Computed values

Calculations on Br on O's site in cubic La2O3 (Ia-3) with r2SCAN with HSE06 band edges (remark: a further charge may be stable; this method missed its lab check) yield a highest stable charge state of 1 e and a minimum stable charge state of 0.00 e.
Calculations on Os migration by the vacancy mechanism in MoP (P-6m2) (on Mo's site, paired with a vacancy of Mo) with optB86b-vdW on r2SCAN geometries (remark: not checked against measurements; a structure wasn't relaxed in its final electronic state; activation energies built on it missed their lab check) yield an E_m in the (001) plane of 3.97 eV, an upper-bound activation energy for migration in three dimensions of 5.61 eV and an E_saddle,max (solute hops) − E_min (solute–vacancy pair) of 2.89 eV.
Calculations on the H–Zr complex (H_i–Zr_Al) in α-Al2O3 (R-3c) (charge -2, spin 1, about C3 symmetry, nucleus: Al with 1 H at 1.61 Å and 6 O at 1.88 to 2.15 Å, 3.4 Å from the atom with the most spin) with hybrid DFT (HSE06) yield a quadrupole coupling constant C_Q(²⁷Al) of -1.61 MHz, an asymmetry parameter η of 0.00, a Voronoi spin population of the atom of -0.003 electrons, an atomic s spin population ρ_s (PAW sphere) of -0.001 electrons, a p-projected spin magnetization within the atom's PAW sphere of -0.002 electrons and an atomic d spin population ρ_d (PAW sphere) of -0.001 electrons.
Calculations on the reaction N(surface) + 3 HF(g) → 3 F(surface) + NH3(g) on β-phase Si3N4(0001) surface carrying 6.0 fluorine atoms and 6.0 NH groups per nm² on which 2.0 nitrogen atoms per nm² have then been exchanged for 3 F apiece (1.50 nm² cell) with r2SCAN+rVV10 (remark: not checked against measurements; a rebuilt layer, which a real surface needn't reach) yield an average reaction energy from 1.3 per nm² to this coverage of -2.68 eV.
With r2SCAN+rVV10, we obtain for a short-circuited W(110)/wurtzite AlN(0001)/W(110) capacitor (8 cation planes thick, bcc W strained to fit the film, abrupt single-domain model, polarized from bottom to top, with one N vacancy in the outermost layer at the top interface, one per 42 Å², neutral cell, planes counted from the interface that the polarization points away from) (remark: not checked against measurements) an out-of-plane polar shift between the cation and anion sublattices at cation layer 1 of 0.60 Å, an out-of-plane polar shift between the cation and anion sublattices at cation layer 2 of 0.59 Å, an out-of-plane polar shift between the cation and anion sublattices at cation layer 3 of 0.60 Å, an out-of-plane polar shift between the cation and anion sublattices at cation layer 4 of 0.60 Å, an out-of-plane polar shift between the cation and anion sublattices at cation layer 5 of 0.60 Å and an out-of-plane polar shift between the cation and anion sublattices at cation layer 6 of 0.60 Å.
With rev-vdW-DF2//r2SCAN+rVV10, we obtain for the reaction SnH2* → Sn* + H2(g) (elimination from an adsorbed fragment; the group's H leaves with one of its own H atoms) bridging the two atoms of one dimer (Ge and Ge) on otherwise clean germanium (001)-(2×1) surface (2.56 nm² cell) (remark: not checked against measurements; the surface rearranged as it relaxed) an E_a (relative to the path's starting point) of 0.74 eV and an energy barrier of the reverse surface reaction, from adsorbed products of 0.88 eV.
With rev-vdW-DF2, we obtain for HCOO* on Ru(0001) with C5H5 preadsorbed at 1.3 nm⁻² (1.59 nm² cell) (remark: this method missed its lab check on clean surfaces; the clean surface's cell may differ in width) a ΔE_ads relative to the clean surface (positive = weaker adsorption) of -0.16 eV.
Calculations on the aqueous species Ca(C3H3O4)(H2O)6⁺ (dodecahedral, singlet, ligand bound by 2 carboxyl O, protonated at carboxyl O; ligand, in any protonation state: malonate) with ωB97M-V/SMD//B3LYP-D4 with no outer waters yield an E_HOMO of -10.328 eV, an energy of the lowest unoccupied molecular orbital (which may be diffuse) of 0.374 eV, a continuum solvation energy of -408.6 kJ/mol and an electric dipole moment with respect to the center of mass of 24.95 D.
Calculations on a C atom (in C2H3O2; bonded to 2 O and C) of the adsorbed product of the step OH* + AcOH → OAc* + H2O on anatase TiO2(001) hydroxylated to 4.7 terminal OH groups/nm² (coverage 0.78 per nm²) with r2SCAN ΔSCF on r2SCAN+rVV10 geometries (remark: not checked against measurements; the real surface's full reconstruction is left out; the product may have lower forms) yield an initial-state C 1s binding energy shift with respect to C bound to 2 O and another C in gaseous AcOH of 1.00 eV.
With DFT (r2SCAN), we obtain for an O atom (bonded to 3 Ga at 1.84 to 1.92 Å) in amorphous Ga2O3 (defect-free, quenched sample 5) (remark: such values missed their lab check; a learned potential made the glass) a ¹⁷O C_Q of 6.45 MHz and an electric field gradient asymmetry parameter of 0.12.
With HSE06 on r2SCAN geometries, we obtain for an O atom (bonded to 1 In, 1 Ga and 1 Zn at 1.87 to 2.13 Å) in non-crystalline In–Ga–Zn oxide with [In]:[Ga]:[Zn] = 3:1:1 (defect-free, quenched sample 7) (remark: such values missed their lab check; a learned potential made the glass) a ¹⁷O C_Q of 4.48 MHz.
Calculations on the etch step (*Si)2SnF2 → the surface without it + SnF2(g) (SnF2 leaving; once the site has reacted with 1 F2; Sn in place of the reacting Si atom) on silicon (100) surface in the 2×1 reconstruction with one fluorine atom at each end of every dimer (1.18 nm² cell) with HSE06-D3(BJ)//r2SCAN+rVV10 with a ωB97M-V cluster correction (remark: r2SCAN+rVV10 missed its lab check on barriers; a higher saddle may lie on the way; the saddle covers only a later part of the step; the saddle may be that of another motion) yield an activation energy of 1.37 eV and a ΔE_overall (maximum of later-state minus earlier-state energy, incl. desorption) of 2.21 eV.
Calculations on polar orthorhombic (Pca21) HfO2 with Si on 3.12% of the cation sites and Sn on 3.12% of the cation sites (stress-free, one quasi-random Hf30SiSnO64 cell, uniform polarization reversal with the polar and spacer layers swapping roles) with DFT (PBEsol) (remark: the same calculation in r2SCAN+rVV10 missed its lab check; another path to the same state is lower; real films switch at far lower fields) yield a forward intrinsic coercive field (maximum-slope estimate from the switching path) of 11.5 MV/cm and an E_c (intrinsic, max. path slope, backward) of 10.5 MV/cm.
Calculations on an In-on-P antisite defect (In_P) in InP (charge +2, spin 1, about C3v symmetry, nucleus: In with 4 P at 2.54 to 2.57 Å, 6.49 Å from the atom with the most spin, mean of 6 alike) with PBEsol on HSE06 geometries (remark: the ground state is unsure; the isotropic part lacks core polarization) yield a Fermi contact hyperfine parameter a of ¹¹⁵In of 26.8 MHz and a b(¹¹⁵In) (A∥ = a + 2b) of 3.38 MHz.
Calculations on Rh(C2H4)2Cp adsorbed on Rh(211) precovered with 7.9 NH per nm² (1.78 nm² cell) with rev-vdW-DF2 (remark: this method missed its lab check on clean surfaces; it binds differently on the clean surface) yield a ΔE_ads relative to the clean surface (positive = weaker adsorption) of 2.11 eV.
With DFT (r2SCAN), we obtain for a Zn atom (bonded to 4 O at 1.97 to 2.02 Å) in non-crystalline In–Ga–Zn oxide with [In]:[Ga]:[Zn] = 5:1:6 (defect-free, quenched sample 6) (remark: such values missed their lab check; a learned potential made the glass) a ⁶⁷Zn NMR quadrupolar coupling parameter C_Q of 29.4 MHz and an electric field gradient asymmetry parameter of 0.31.
With B3LYP-D4/C-PCM, we obtain for the transition state of OH⁻-mediated Ga-N bond scission in GaF2(H2O)-NHGa(OH)2(H2O) (a GaN cluster model) in aqueous solution (3 further explicit waters, etchant at 1 mol/L, hydrolysis; at this point: Ga-N breaks) a r(Ga–N_leaving) of 2.946 Å and an abs(ν_imag) of 149 cm⁻¹.
Calculations on Al(Me-amd)(ads) → Al(ads) + Me-amd(ads) on Cu(111) (Me-amd: N,N'-dimethylacetamidinate) with r2SCAN+rVV10//rev-vdW-DF2 (remark: this method puts whole depositions too far uphill) yield a ΔE_rxn (species adsorbed separately) of 1.41 eV.
Calculations on the gas-phase ligand-exchange reaction SiH2I2 + In(CH3)3 → SiHI2CH3 + InH(CH3)2 with r2SCAN-D4//ωB97X-D3(BJ) (remark: not checked against measurements; part of the path wasn't followed, so the barrier may be higher) yield an enthalpy barrier at 298 K for the singlet channel relative to the free reactants of 63.7 kJ/mol.
Calculations on an O atom (bonded to H and C, and to In of the surface; donating an H bond to O) of intact adsorbed acetylacetone (enol) on bare bixbyite In2O3(111) (coverage 0.56 per nm²) with PBEsol ΔSCF on r2SCAN+rVV10 geometries (remark: at best metastable, as a reacted form is lower) yield an O 1s BE (vs. E_vac of the adsorbate-free surface, one-point calibration to experiment) of 537.41 eV and an O 1s relative binding energy (substrate line set to zero) of 2.30 eV.
With DFT (r2SCAN), we obtain for interstitial C (C_i) in Ru2Al3 (I4/mmm) (most stable site, C next to 2 Al and 4 Ru) a C vibrational energy ħω (lowest of three modes, frozen host lattice) of 67 meV, a C LVM energy (middle of 3 modes, fixed host) of 68 meV and a highest vibrational mode energy ħω of C (host atoms fixed) of 95 meV.
Calculations on an O vacancy near the SiO2/Al0.25Ga0.75N interface, polar faces of Al0.25Ga0.75N (1.8 Å into the amorphous SiO2 from interface 2, the N face, (000-1), of Al0.25Ga0.75N against SiO2, at a site bonded to 1 Ga + 1 Si) with HISS (remark: one site in one model; the defect moves or rebonds away from this site; not converged with the cell's size; the same calculation in HSE06 missed its lab check) yield a trap energy E_T − E_V for the +2/0 transition, with respect to the Al0.25Ga0.75N valence band of 2.60 eV.
Calculations on a Sb atom (in C2H6NSb; bonded to N, and to O of the surface) of the adsorbed product of the step O-Sb(NMe2)2* + H → O-Sb(NMe2)* + HNMe2 (earlier: Sb(NMe2)3 binds at O-H and loses NMe2 as HNMe2) on α-cristobalite SiO2(101) with 4.9 single silanols per nm² (coverage 0.61 per nm²) with r2SCAN ΔSCF on r2SCAN+rVV10 geometries (remark: not checked against measurements; the product may have lower forms; less sure, as electrons probably drifted into a level that the hole pulls down; about the mean of a spin-split line) yield a core-level Sb 3d5/2 binding-energy shift (relative to Sb bonded to 3 N in gaseous Sb(NMe2)3) of 0.37 eV and a final-state (screening) part of the Sb 3d5/2 shift (relative to Sb bonded to 3 N in gaseous Sb(NMe2)3) of -0.46 eV.
With rev-vdW-DF2, we obtain for the band of the N-H stretch of NH bonded to C and two W (one mode per cell) at the reacting site after the step aniline → NHPh* + H* (aniline dissociates at a bond to H) on adsorbate-free W(110) (1.1 nm² cell) (remark: not checked against measurements; the product may have lower forms) a surface-normal component of the infrared intensity per cell of 1.8 km/mol.
With hybrid DFT (HSE06), we obtain for C on Si's site next to a vacancy of Si in 4H-SiC (P63mc) (in its lowest form at each charge) (remark: the spin is unsure; not checked against measurements) a lowest principal value of the defect elastic dipole, q = -1, Fermi energy at the valence-band maximum (expansion positive) of -13.9 eV, an elastic dipole P_mid (intermediate eigenvalue, positive for outward expansion of the crystal), charge -1, E_F = VBM of -12.4 eV and a P_max(q = -1, E_F = E_VBM), largest eigenvalue of the elastic dipole tensor (positive = expansion) of -4.3 eV.
Calculations on PtSSe on PtSe2 with the Se plane at the interface (Se-Pt-S upward), AbC BcA stacking (sites lettered from the bottom, anions in capitals, strained to a common lattice) with optB86b-vdW (remark: not checked against measurements) yield a computed bandgap energy of 0.86 eV.
Calculations on aluminum- and tungsten-codoped Hf0.5Zr0.5O2, space group Pbcn (No. 60), cation-site fractions 12.5% Al and 6.25% W (stress-free, one quasi-random Hf13Zr13Al4W2O64 cell) with DFT (PBEsol) (remark: not checked against measurements) yield a computed bandgap energy (counting any defect levels) of 2.63 eV.
With ωB97X-D3(BJ), we obtain for the gas-phase ligand-exchange reaction Ta(CH3)3Cl2 + Zn(C2H5)2 → Ta(C2H5)(CH3)3Cl + Zn(C2H5)Cl a r(Ta–C) for the bond formed in the first product of 2.15 Å, a Ta–C Mayer bond order in the first product (new bond) of 1.05, a Hirshfeld partial charge on the Ta atom of the first product of 0.71 e, a Zn-Cl bond length in the second product (bond formed by the reaction) of 2.11 Å, a Mayer bond order of the new Zn-Cl bond in the second product of 1.02 and a Hirshfeld charge on Zn in the second product of 0.50 e.
With DFT (r2SCAN), we obtain for the tetragonal (P42/nmc) phase of HfO2 doped with Sc on 6.25% of cation sites, with 1.56% of the O sites vacant for charge compensation (clamped to the polar phase's (111) plane at +1% biaxial strain, in its own lowest orientation, one quasi-random Hf30Sc2O63 cell) (remark: the same calculation in r2SCAN+rVV10 missed its lab check; the tetragonal cell is distorted, and is tetragonal only on average) an energy difference from the polar Pca2_1 film, E − E_film(Pca2_1) of 42.2 meV per formula unit.
With rev-vdW-DF2, we obtain for the sublimation 1/2 In2(C7H16NO)2(tBu)4(s) → InC15H34NO(g) (C7H16NO has SMILES CC(C)(C)NCCC[O-]) (molecular crystal, space group C2/c, 4 formula units per primitive cell, hypothetical packing copied from the Ga analogue, an ordered model of a disordered crystal) (remark: this method missed its lab check on differences between like compounds; this functional's sublimation energies depend on the pseudopotentials) a static energy of sublimation ΔE_sub, phonons and molecular vibrations excluded of 130.5 kJ/mol and a ΔH_sub(298 K) estimated as ΔE_static − 2RT of 125.5 kJ/mol.
Calculations on Al on the Si site (Al_Si) in zircon (ZrSiO4) (net spin 2 μB at charge +1 and 1 μB at charge 0) with HISS (remark: the same atoms are lower as another defect; such values missed their lab check) yield an accepting-mode phonon energy ħΩ for charge state +1, along the +1/0 configuration coordinate of 37 meV, a ΔE_rel at q = 0, initial geometry q = +1 of 1.43 eV, an electron–phonon coupling strength (Huang–Rhys factor) in charge state 0, from the geometry of charge state +1 of 30, an accepting-mode phonon energy ħΩ for charge state 0, along the +1/0 configuration coordinate of 42 meV and a PL band width W(0 K) for electron capture by the +1 state of 0.57 eV.
With r2SCAN+rVV10, we obtain for the etch step COF2(g) → COF (on 1 S) + F (on 1 Zn) (COF2 breaking its C-F bond) on bare zinc-blende ZnS(110) (1.22 nm² cell) a Bader charge of the reacting Zn at the TS of 1.07 e, a Bader charge of the reacting S at the TS of -0.57 e, a Bader charge of the reacting C at the TS of 1.80 e and a Bader charge of the reacting F at the TS of -0.65 e.